[HSE06] wurtzite AlN (P63mc), Y on Al's site next to a vacancy of N, in its lowest form at each charge (remark: not checked against measurements): hydrostatic strain-induced shift in formation energy for charge state q = +1 at ΔV/V = -1.5%, with EF at the valence band maximum = 179 meV, hydrostatic strain-induced shift in formation energy for charge state q = +1 at ΔV/V = +1.5%, with EF at the valence band maximum = -182 meV, change in defect formation energy at -2% biaxial strain in the (001) plane for charge state +1, with the Fermi level at the VBM = 262 meV, change in defect formation energy at +2% biaxial strain in the (001) plane for charge state +1, with the Fermi level at the VBM = -313 meV, E_form(ε = -1%) − E_form(ε = 0), uniaxial σ ∥ [100], q = +1, EF = EV, lowest-energy orientation = 9 meV, E_form(ε = +1%) − E_form(ε = 0), uniaxial σ ∥ [100], q = +1, EF = EV, lowest-energy orientation = -67 meV